{"formula": "C₂SiTi", "sg": "P6₃mc, no. 186", "case": "+3.6% shear strain between [0001] and [11-20]", "xc": "DFT-PBEsol", "remark": "doubtful", "one-third of the trace of the high-frequency dielectric tensor": 15.15, "isotropically averaged refractive index n(λ → ∞)": 3.892}
{"formula": "Na₂NbO₄Tl", "sg": "I-42m, no. 121", "xc": "DFT-PBEsol", "one-third of the trace of the high-frequency dielectric tensor": 3.919, "isotropically averaged refractive index n(λ → ∞)": 1.980, "linear birefringence (e-ray index minus o-ray index)": -0.012}
{"formula": "Ba₂OS₃Ti", "sg": "Immm, no. 71", "xc": "DFT-PBEsol", "remark": "doubtful", "one-third of the trace of the high-frequency dielectric tensor": 8.591, "isotropically averaged refractive index n(λ → ∞)": 2.931}
{"formula": "Na₅NpO₆", "sg": "C2/m, no. 12", "case": "+2.25% biaxial strain in the (100) plane", "xc": "SOGGA11", "one-third of the trace of the high-frequency dielectric tensor": 2.977, "isotropically averaged refractive index n(λ → ∞)": 1.726}
{"formula": "SSe₂TeZn₄", "sg": "I-42m, no. 121", "xc": "DFT-PBEsol", "remark": "doubtful", "one-third of the trace of the high-frequency dielectric tensor": 7.567, "isotropically averaged refractive index n(λ → ∞)": 2.751}
{"formula": "AuCsO", "sg": "Cmcm, no. 63", "xc": "DFT-PBEsol", "one-third of the trace of the high-frequency dielectric tensor": 4.029, "isotropically averaged refractive index n(λ → ∞)": 2.007}
{"formula": "alpha-trilithium nitride", "xc": "DFT-PBEsol", "remark": "doubtful", "one-third of the trace of the high-frequency dielectric tensor": 5.942, "isotropically averaged refractive index n(λ → ∞)": 2.438, "experimental value": "refractive index = 2.12 (at 589 nm, only one index listed)"}
{"formula": "BaTiPb2O6", "sg": "F-43m", "xc": "EV93", "one-third of the trace of the high-frequency dielectric tensor": 6.487, "isotropically averaged refractive index n(λ → ∞)": 2.547, "linear birefringence (e-ray index minus o-ray index)": 0.000}
{"formula": "AlBaGeH", "sg": "P3m1, no. 156", "case": "+1.5% uniaxial strain along [0001], other dimensions held", "xc": "DFT-PBEsol", "remark": "doubtful", "one-third of the trace of the high-frequency dielectric tensor": 15.17, "isotropically averaged refractive index n(λ → ∞)": 3.895}
{"formula": "AlIn₂N₄Sc", "sg": "P4/mmm, no. 123", "xc": "AK13", "one-third of the trace of the high-frequency dielectric tensor": 7.526, "isotropically averaged refractive index n(λ → ∞)": 2.743}
{"formula": "Cs5AuO2Se", "sg": "P4/mmm", "xc": "DFT-PBEsol", "remark": "doubtful", "one-third of the trace of the high-frequency dielectric tensor": 3.719, "isotropically averaged refractive index n(λ → ∞)": 1.929}
{"formula": "AgBa₂LiP₂", "sg": "P-6m2, no. 187", "xc": "DFT-PBEsol", "remark": "doubtful", "one-third of the trace of the high-frequency dielectric tensor": 11.08, "isotropically averaged refractive index n(λ → ∞)": 3.329}